Computed values

Calculations on K on Mo's site in 2H-MoTe2 in P63/mmc with r2SCAN+rVV10 yield a Bader charge on K for defect charge state q = +1 of 0.65 e, a Bader charge on K for defect charge state q = 0 of 0.64 e, a Bader charge on K for defect charge state q = -1 of 0.63 e and a Bader charge on K for defect charge state q = -2 of 0.62 e.